Q: What does r²SCAN give for Pt$_{2}$CdSi (No. 59)?
A: The real part of the relative permittivity at 633 nm is -1.6 and the imaginary part of the dielectric function at 633 nm is 15.

Q: What does r²SCAN+rVV10 give for YbPb2P2 (R-3m)?
A: The absorption cross section per unit volume of a small sphere in water from 400 to 700 nm is 6.4 μm²/μm³ and the absorption cross section per unit volume of a small sphere in water from 700 to 1350 nm is 4.3 μm²/μm³.

Q: What does r²SCAN give for LaRuSn (No. 12)?
A: The 11 component of the elastic stiffness tensor in Voigt notation is 108 GPa, the 12 component of the elastic stiffness tensor in Voigt notation is 50.0 GPa, the 13 component of the elastic stiffness tensor in Voigt notation is 48.2 GPa, the 22 component of the elastic stiffness tensor in Voigt notation is 150 GPa, the 23 component of the elastic stiffness tensor in Voigt notation is 50.5 GPa and the 33 component of the elastic stiffness tensor in Voigt notation is 138 GPa.

Q: What does r²SCAN+rVV10 give for Cs$_{2}$YGaI$_{6}$ (No. 225)?
A: The main component V$_{zz}$ of the EFG tensor at Cs is 0.00 ×10²¹ V/m², the main component V$_{zz}$ of the EFG tensor at Y is 0.00 ×10²¹ V/m², the main component V$_{zz}$ of the EFG tensor at Ga is 0.00 ×10²¹ V/m², the main component V$_{zz}$ of the EFG tensor at I is 19.0 ×10²¹ V/m², the asymmetry parameter of the electric field gradient at I is 0.00 and the absolute value of eQV_zz/h at the iodine nucleus is 316 MHz.

Q: What does r²SCAN give for Ag4Au4Sb (I4/mmm)?
A: The mean net atomic charge of Ag from Bader analysis is 0.17 e, the mean net atomic charge of Au from Bader analysis is -0.24 e and the mean net atomic charge of Sb from Bader analysis is 0.29 e.

Q: What does r²SCAN+rVV10 give for RbPt$_{2}$S$_{3}$ (No. 164)?
A: The cohesive energy with SOC is 4.30 eV atom⁻¹.

Task: estimate the r²SCAN+rVV10 result for AgAuF$_{4}$ (No. 15).
Answer: bulk modulus B$_{0}$ 44 GPa

Task: estimate the r²SCAN+rVV10 result for Rb2AgInCl6 (R-3).
Answer: V/N 27.3 Å3/atom

Task: estimate the r²SCAN result for Ti$_{4}$CuZnC$_{2}$ (No. 187).
Answer: V/N 13.3 Å3/atom

Task: estimate the r²SCAN+rVV10 shifted to the HSE06 gap result for PrSm$_{3}$S$_{6}$ (No. 11).
Answer: a-axis refractive index at 589 nm 2.69, n$_{b}$(589 nm) 2.72 and refractive index along c* at a wavelength of 589 nm 2.73

Task: estimate the r²SCAN+rVV10 shifted to the HSE06 gap result for Sn$_{4}$OS$_{3}$ (No. 31).
Answer: a-axis refractive index at 589 nm 4.33, n$_{b}$(589 nm) 3.90 and c-axis refractive index at 589 nm 3.69

Q: What does r²SCAN+rVV10 give for monoclinic Cs3RbK2H6 (C2/m)?
A: The calculated E$_{g}$ is 2.76 eV.

Task: estimate the r²SCAN+rVV10 result for BaBi$_{2}$ (No. 12).
Answer: main component V$_{zz}$ of the EFG tensor at Ba 3.32 ×10²¹ V/m², asymmetry parameter of the electric field gradient at Ba 0.94, absolute value of eQV_zz/h at the barium nucleus 18.9 MHz and highest ν$_{NQR}$(Ba) 10.8 MHz

Q: What does r²SCAN give for TlPdF3 (Pm-3m)?
A: The V/N is 15.9 Å3/atom.

Task: estimate the r²SCAN+rVV10 result for Tl3La2TbS6 (C2/m).
Answer: electron occupation of the 5d subshell per terbium atom 1.8, electron occupation of the 3p subshell per sulfur atom 4.7 and centroid of the occupied S 3p PDOS (E$_{VBM}$ = 0) -2.23 eV

Task: estimate the r²SCAN result for SrCa$_{5}$Mg$_{2}$ (No. 71).
Answer: local magnetic moment on Sr 0.09 Bohr magnetons and local magnetic moment on Mg 0.04 Bohr magnetons